DFT results

We ran r²SCAN+U on triclinic NiCr2SiO6 (P-1, no. 2) and found that its cell volume per atom is 9.9 Å³/atom. We ran DFT (r2SCAN) on triclinic KCrO2Cl2 (P-1, no. 2) and found that its theoretical density is 2.23 g cm⁻³ and its cohesive energy of the solid is 3.92 eV/atom.